When a B atom (bonded to 3 F, and to N of the surface) of intact adsorbed BF3 on clean (10-10) surface of GaN (at a coverage of 1.01/nm²) is calculated with PBEsol ΔSCF on r2SCAN+rVV10 geometries (remark: not checked against measurements; partly dissociated, with a bond stretched by over 18%), the B 1s binding energy shift relative to B bonded to 3 F in gas-phase BF<sub>3</sub> is -4.50 eV. We ran PBEsol ΔSCF on r2SCAN+rVV10 geometries on a B atom (in B2H6; bonded to 3 H, and to O and 2 Mg of the surface) of reacted B2H6 (rearranged) on clean (100) surface of MgO (at a coverage of 0.71/nm²) (remark: not checked against measurements; other products may be lower) and found that its B 1s binding energy shift relative to B bonded to 4 H and B in gas-phase B<sub>2</sub>H<sub>6</sub> is -1.90 eV.